Calculated properties

formula, symmetry, system, functional, remark, result
Ag2CdGeTe3Se, Cm, -, r²SCAN, -, mass density 5.832 g/cc; average nearest-neighbor distance 2.585 Å; a 8.779 Å; b-axis length 8.893 Å; cell length c 7.628 Å; β (conventional cell) 124.4 °
Sr2MnO3, Immm, "+1% uniaxial strain along [010], other dimensions held", r²SCAN, -, net spin moment 0.59 Bohr magnetons per atom
Na4AuHCl2, P2/m, -, HSE06, without LO-TO splitting, highest-frequency Γ mode without LO–TO splitting 462 cm^-1
RhIn2, Fm-3m, -, HSE06, doubtful: it includes the strain energy of another functional's geometry, total energy with respect to the I4/mcm structure 53.96 meV atom⁻¹
Ir2CuZn4, Cmmm, -, SevenNet-l3i5 (machine-learned potential), without LO-TO splitting, highest-frequency Γ mode without LO–TO splitting 236 cm^-1
WMo5, P-3m1, -, OFR2, -, calculated electronic band gap 0.00 eV
MgZn3Se3Te, Amm2, -, rMS-RPBEl, -, average volume per atom 25.7 Å^3/atom
Ti4AlAg3, I4/mmm, -, PET-OMAD-S (machine-learned potential), -, average volume per atom 16.1 Å^3/atom
ordered IrSn0.5Ge0.5Se4, P-1, -, r2SCAN+D3(BJ), -, average volume per atom 22.4 Å^3/atom
NiPd3O4, Fmmm, -, r²SCAN, doubtful: two programs disagree under PBEsol, E_form -0.73 eV per atom
Cu2In3, P-3m1, -, r²SCAN, -, average volume per atom 19.3 Å^3/atom
MoBiAs, C2/m, -, r²SCAN, -, calculated electronic band gap 0.00 eV
BiInO3, Pna21, "+2.4% biaxial strain in the (001) plane, other dimensions held", r²SCAN, -, average nearest-neighbor distance 2.167 Å; distance from indium to the closest atom in its first coordination shell 2.154 Å
Mo6CuAg, Pm-3, -, HSE06, -, calculated electronic band gap 0.00 eV
La5YAu4In2, I4mm, -, PBEsol, -, bulk modulus 68 GPa
HgPb3Se4, P-43m, -, PBEsol, -, highest Γ-point phonon frequency of the simulation cell 150.8 cm^-1
Ga4BAs5, R3m, +1% uniaxial strain along [11-20], PBE0, -, average volume per atom 21.1 Å^3/atom
CsKTe, R-3m, -, r²SCAN, -, average volume per atom 52.7 Å^3/atom
BaLaAu2As2, P-3m1, on the lattice of BaLaNi2As2, PBEsol, doubtful, Drude plasma energy ħω_p along the c axis 1.136 eV; ρλ figure of merit for c-axis transport 139.2 10⁻¹⁶ Ω m²
Sc2InGaN4, P4mm, -, PBEsol, -, E_form -1.00 eV per atom
MgZnCdSe2Te, Cm, -, optB88-vdW+U, -, electron effective mass m* 0.09 m_0
Hf5C2Ge2Sn, R3m, -, PBEsol, without LO-TO splitting, highest-frequency Γ mode without LO–TO splitting 715 cm^-1
KTlO, R-3m, -, r2SCAN+D3(BJ), -, electron effective mass m* 0.31 m_0
CaTiPt2Ga, I-4m2, -, HISS, -, bulk modulus 120 GPa